| crystal | space group | functional | remark | result |
|---|---|---|---|---|
| Pb4Cd2Se5Te | P-3m1 | BEEF-vdW | - | reciprocal of the direction-averaged inverse hole effective mass 0.268 m0 |
| As1 Ga1 S4 | I-4, #82 | mBJ | doubtful | reciprocal of the direction-averaged inverse hole effective mass 1.247 m0 |
| AlPSSe3 | P1 | r2SCAN+D3(BJ) | - | reciprocal of the direction-averaged inverse hole effective mass 0.779 m0 |
| Al6 As5 Ga1 Sb2 | R3m, #160 | r2SCAN | - | reciprocal of the direction-averaged inverse hole effective mass 0.260 m0 |
| cesium sodium indium bromide (CsNaIn₂Br₄) | P2/m, #10 | r2SCAN+SOC | - | reciprocal of the direction-averaged inverse hole effective mass 1.064 m0 |
| lead titanium fluoride (Pb₂TiF₈) | C2/m, #12 | rVV10 | doubtful | reciprocal of the direction-averaged inverse hole effective mass 1.242 m0 |
| Zn4SnGeO8 | C2/m | r2SCAN+D3(BJ) | doubtful | reciprocal of the direction-averaged inverse hole effective mass 1.223 m0 |
| Br5 Cd1 Cl1 K1 Sb1 | P1, #1 | SCAN+rVV10 | doubtful | reciprocal of the direction-averaged inverse hole effective mass 3.281 m0 |
| CdSnO₃ (cadmium metastannate) | R3c, #161 | WC | - | reciprocal of the direction-averaged inverse hole effective mass 2.280 m0; structural energy difference relative to the R-3 form 28.21 meV/atom |
| Pb4 S1 Se2 Te1 | R3m, #160 | HSE06 | doubtful | reciprocal of the direction-averaged inverse hole effective mass 0.140 m0 |
| scandium gallium yttrium nitride (ScGaY₂N₄) | Cmmm, #65 | HLE17 | - | reciprocal of the direction-averaged inverse hole effective mass 0.405 m0 |
| ordered Sn₀.₂₅Ge₀.₇₅S₂ | C2, #5 | LDA | doubtful: it relaxed to a cell whose proportions differ from the given one's by over 8% | reciprocal of the direction-averaged inverse hole effective mass 0.545 m0; Voigt–Reuss–Hill shear modulus 15.67 GPa; Young's modulus (Voigt–Reuss–Hill average) 39.19 GPa; highest phonon frequency at q = 0 for the cell used in the calculation 404.9 cm^-1; E_mix (ref. GeS₂ and SnS₂, both I-42d) 0.618 meV/atom; isotropic Poisson ratio (VRH) 0.250 |